compound	symmetry	system	theory	remark	result
ordered Hf0.5Zr0.5O2	No. 4	fluorine-on-oxygen substitution, Wyck. 2a, frac. coords. 0.43 0.14 0.37	HSE06	-	ε(+/0) − Ev 5.23 eV; Ec − ε(+/0) 0.50 eV; ε(0/-) − Ev 5.40 eV; Ec − ε(0/-) 0.34 eV
4H-carborundum	-	complex of a chlorine-on-carbon substitution and the oxygen interstitial	r2SCAN	-	ε(3+/+) − Ev 0.15 eV; ε(+/0) − Ev 2.14 eV; ε(0/-) − Ev 2.63 eV
Hg2Ge2AsP3	No. 5	vanadium-on-germanium substitution	HSE06	-	ε(0/-) − Ev 0.17 eV; Ec − ε(0/-) 0.32 eV
CuSrAs	No. 194	antisite strontium on the copper sublattice	r2SCAN with HSE06 band edges	-	ε(+/0) − Ev 0.51 eV; Ec − ε(+/0) 0.03 eV
4H-zinc(II) sulfide	-	sulfur vacancy, Wyckoff site 2b, x = 1/3, y = 2/3, z = 0.44	HSE06	-	ε(2+/0) − Ev 1.58 eV; Ec − ε(2+/0) 1.82 eV; ε(0/-) − Ev 3.15 eV; Ec − ε(0/-) 0.26 eV; ε(-/2-) − Ev 3.19 eV; Ec − ε(-/2-) 0.22 eV
alpha-quartz silicon(IV) oxide	No. 154	complex of a carbon-on-oxygen substitution and a carbon-on-oxygen substitution	r2SCAN	C_O–C_O(-2) has rearranged away from the named sites	ε(-/2-) − Ev 6.42 eV
ZrSi2O6	No. 15	native silicon interstitial	HSE06	-	ε(4+/2+) − Ev 2.77 eV; Ec − ε(4+/2+) 4.02 eV; ε(2+/+) − Ev 4.41 eV; Ec − ε(2+/+) 2.37 eV; ε(+/0) − Ev 4.78 eV; Ec − ε(+/0) 2.01 eV
KNaNdTaO5	P4/nmm	Ti on Ta's site	DD-RSH-CAM	4f levels left out	ε(+/-) − Ev 2.52 eV; Ec − ε(+/-) 4.29 eV
monoclinic hafnium dioxide	-	complex of a tin-on-hafnium substitution and the lithium interstitial	HSE06	-	ε(+/-) − Ev 4.28 eV; Ec − ε(+/-) 1.41 eV
CdZn3Se4	P-43m	Se vacancy	r2SCAN with HSE06 band edges	-	ε(2+/0) − Ev 1.21 eV; Ec − ε(2+/0) 0.89 eV
wurtzite AlN	P63mc	Sc on Al's site next to interstitial H	r2SCAN	-	ε(+/-) − Ev 2.59 eV
Cd2B2O5 (cadmium pyroborate)	No. 2	beryllium-on-boron substitution, lattice site 2i, frac. coords [0.32, 0.87, 0.18]	HSE06	-	ε(+/-) − Ev 1.16 eV; Ec − ε(+/-) 3.19 eV